## fergusonite lanthanum orthoniobate, +3% biaxial strain in the (001) plane
optB88-vdW results
remark: doubtful
total energy per atom referenced to zero strain: 4.417 meV/atom
mean in-plane stress (negative in compression): 1.339 GPa